Calculations on defect chalcopyrite ZnGa2S4 (I-4) with r²SCAN yield a rigidity modulus of 32 GPa and a Young modulus of 79 GPa.

Calculations on Pd2AuHg (Fm-3m) with r²SCAN yield a mass density of 15.03 g/cc, a formation energy ΔE_cp relative to the most competing phases of -14 meV atom⁻¹, an E_coh per atom of 3.23 eV atom⁻¹ and an electronic DOS g(E_F) of 0.30 per eV per atom.

Calculations on tetragonal La2CoO4 (I4/mmm) with r²SCAN yield a mass density of 7.00 g/cc and an E_coh per atom of 6.36 eV atom⁻¹.

With r²SCAN, we obtain for YFe10Si2 (C2/m) a cell volume per atom of 12.9 Å³ per atom.

Calculations on Sr2CaRh (Cmcm) with r²SCAN yield a ΔH_f of -0.20 eV atom⁻¹.

With r²SCAN, we obtain for LiBa2Fe2N3 (C2/c) a net magnetization of 0.00 μB/atom.

With r²SCAN, we obtain for the Sr2Pt10H (110) surface (Cmm2) (slab: large) a r²SCAN ΔE_ads(O) of -0.37 eV.

With r²SCAN, we obtain for TiIrBe4 (F-43m) a calculated band gap of 0.00 eV.